Computed values

Compound  Symmetry  Case  Theory  Remark  Result
LaYO3  P-3m1  2 + 2 superlattice  PBE0@PBE  doubtful  theoretical energy gap 6.45 eV
MoWSi2C4  P3m1  1 + 1 superlattice  LAK  -  electronic density of states near the Fermi level (within about 0.4 eV) 0.361 states/eV per atom